Crystal  Symmetry  System  Functional  Remark  Result
shandite Co3Sn2Se2  R-3m  neutral Co-on-Se antisite, 28-atom cell  HSE06 hybrid DFT  -  near-Fermi-level density of states (DOS, window half-width ≈ 0.4 eV) 0.181 states/eV per atom; spin polarization near E<sub>F</sub> 28.55 %; largest local magnetic moment (spin contribution) 2.003 μ_B
RuO2  P42/mnm  -  DFT (PBEsol)  -  near-Fermi-level density of states (DOS, window half-width ≈ 0.2 eV) 0.590 states/eV per atom
RhPt<sub>2</sub>Zn  Cmmm, No. 65  neutral Zn on the Pt site, 32-atom host supercell, chemical potentials taken from the elemental phases  r2SCAN meta-GGA  -  defect formation energy -0.1 eV
(11-20) BaPdO<sub>3</sub> surface  P6<sub>3</sub>mc, No. 186  slab thickness = 8.5 Å  r2SCAN+rVV10  -  surface formation energy 1.0 J/m^2
ZrAuGa<sub>2</sub>  P4/mmm, No. 123  neutral Zr on the Au site, 32-atom host supercell, chemical potentials taken from the elemental phases  r2SCAN meta-GGA  -  defect formation energy 0.4 eV
Zr<sub>3</sub>NiLiCuAl<sub>3</sub>  P-62c, No. 190  -  r2SCAN meta-GGA  -  E<sub>f</sub> -0.4 eV atom⁻¹
Cr<sub>6</sub>PdRh  Pm-3, No. 200  -  RPA@r2SCAN  -  Cr<sub>3</sub>Rh–Cr<sub>3</sub>Pd mixing energy (Pm-3n endmembers as reference) 5.069 meV per atom
(110) lead diselenide surface  Pa-3, No. 205  slab thickness = 5.1 Å  HSE12  -  EA 3.2 eV
Ag<sub>2</sub>HgGeS<sub>2</sub>Se<sub>2</sub>  Fmm2, No. 42  Cl dopant on a Se site, 1/8 substitution  r2SCAN-L  doubtful: it includes the strain energy of another functional's geometry  ΔE<sub>sub</sub> -0.2 eV
(110) AgCu<sub>3</sub> surface  P4/mmm, No. 123  slab thickness = 5.7 Å  r2SCAN meta-GGA  -  average nearest-neighbor distance ⟨d<sub>NN</sub>⟩ 2.495 Å; height difference between the highest and lowest nuclei in the film 4.111 Å; shortest nearest-neighbor distance 2.411 Å
Pt4Zn3Ga  I4/mmm  (100) surface, 8.0 Å film  r2SCAN meta-GGA  -  near-Fermi-level density of states (DOS, window half-width ≈ 0.2 eV) 0.299 states/eV per atom
ZrAuAl2  P4/mmm  neutral Al-on-Au antisite, 32-atom cell  r2SCAN meta-GGA  -  mean radial displacement of the defect's first coordination shell (positive outward) 0.005 Å; max. displacement of host atoms 0.088 Å
(110) Fe<sub>3</sub>Ni<sub>4</sub> surface  Immm, No. 71  slab thickness = 10.1 Å  DFT-LDA  doubtful: it includes the strain energy of another functional's geometry  surface formation energy 3.0 J/m^2
Bi3Sb3Te8  C2/m  -  MACE-MPA-0 (machine-learned potential)  -  E<sub>f</sub> -0.2 eV atom⁻¹
(110) TaCu surface  P4/nmm, No. 129  slab thickness = 7.9 Å  HSE03  doubtful: it includes the strain energy of another functional's geometry  surface formation energy 2.2 J/m^2
Na3GaI4  I4/mmm  Sn substituting for Ga, 1 in 4  DFT (PBEsol)  doubtful  calculated maximum bandgap in the neighbourhood of the Fermi energy 1.506 eV
Ti<sub>4</sub>Fe  I4/m, No. 87  -  EAM (force field)  without LO-TO splitting  highest Γ-point phonon frequency 301 1/cm
Ta3Zn2N  P4132  Nb substituting for Ta, 1 in 12  OFR2  doubtful: it includes the strain energy of another functional's geometry  ΔE<sub>sub</sub> -0.2 eV
(101) Y<sub>3</sub>ScAg<sub>2</sub> surface  P4/mmm, No. 123  slab thickness = 17.0 Å  r2SCAN+D3(BJ)-ATM  -  surface formation energy 1.3 J/m^2
Nb2Ru3Al  P4/mmm  (110) surface, 8.8 Å film  r2SCAN+D3(BJ)+SOC  -  WF 4.5 eV
MgFe<sub>2</sub>  P6<sub>3</sub>/mmc, No. 194  -  PBEsol+DMFT  -  largest lasting magnetic moment of any d shell in the paramagnetic regime 1.746 μ_B; max. d-shell μ<sub>inst</sub> 2.318 μ_B; m*/m<sub>band</sub> 4.049
ordered Mg<sub>2</sub>Si<sub>0.5</sub>Ge<sub>0.5</sub>  P4/mmm, No. 123  -  revTPSS  -  V/N 21 Å³ per atom
(100) ordered Rb<sub>0.5</sub>Li<sub>0.5</sub>Cl surface  P4/nmm, No. 129  slab thickness = 7.1 Å  r2SCAN+rVV10  -  EA 1.1 eV
V<sub>2</sub>GaC  P6<sub>3</sub>/mmc, No. 194  Ge dopant on a Ga site, 1/8 substitution  HSE06 hybrid DFT  -  near-Fermi-level density of states (DOS, window half-width ≈ 0.4 eV) 0.398 states/eV per atom